Calculated properties

1. Pt2CdSn (space group P-6m2): PET-OMAD-S (machine-learned potential) GH 27.20 GPa, E_Hill 76.06 GPa, elastic constant C11 136.4 GPa, elastic constant C12 120.0 GPa, elastic constant C13 94.28 GPa, elastic constant C33 252.0 GPa
2. MoRu3Si4 (space group P-6m2): PET-OMat-S (machine-learned potential) GH 98.06 GPa, E_Hill 253.6 GPa, elastic constant C11 288.0 GPa, elastic constant C12 100.1 GPa, elastic constant C13 189.9 GPa, elastic constant C33 396.2 GPa
3. Mn₄CdZnS₈ (space group F-43m): SevenNet-l3i5 (machine-learned potential) GH 17.64 GPa, E_Hill 49.30 GPa, highest Γ-point phonon frequency of the simulation cell 374.8 1/cm, Poisson's ratio from the Hill-averaged bulk and shear moduli 0.398, isotropic aggregate VP 4.843 km/s, transverse sound velocity vt of the polycrystalline aggregate 1.996 km/s
4. Ni₂GeSi (space group Pmn2₁): SevenNet-0 (machine-learned potential) GH 31.22 GPa, E_Hill 87.53 GPa
5. diamond (C): DFT-LDA GH 540.5 GPa, E_Hill 1169 GPa, elastic constant C11 1098 GPa, elastic constant C12 150.1 GPa, elastic constant C44 589.9 GPa, Poisson's ratio from the Hill-averaged bulk and shear moduli 0.082; vs experiment: shear modulus 535 GPa (diamond), Young's modulus 1141 GPa (diamond, natural diamond), C11 1076 GPa (diamond, 300 K), C12 125 GPa (diamond, single crystal, 298 K, adiabatic), C44 578 GPa (diamond, single crystal, 298 K, adiabatic), Poisson's ratio 0.07 (diamond, 298 K)
6. ZnMg₃O₄ (space group P-43m): PET-MAD-S 1.6 (machine-learned potential) GH 48.41 GPa, E_Hill 129.1 GPa, ΔH_mix relative to ZnO (F-43m) and MgO (F-43m) -5.561 meV/atom
7. CrTiHfN3 (space group Imm2): MACE-MPA-0 (machine-learned potential) GH 96.70 GPa, E_Hill 252.7 GPa, Poisson's ratio from the Hill-averaged bulk and shear moduli 0.307, isotropic aggregate VP 6.258 km/s, transverse sound velocity vt of the polycrystalline aggregate 3.305 km/s, θD from elastic constants 510.3 K
8. MgGeN2 (space group P3m1): PET-OMat-S (machine-learned potential) GH 70.91 GPa, E_Hill 179.0 GPa, elastic constant C11 227.9 GPa, elastic constant C12 89.87 GPa, elastic constant C13 52.28 GPa, elastic constant C33 284.0 GPa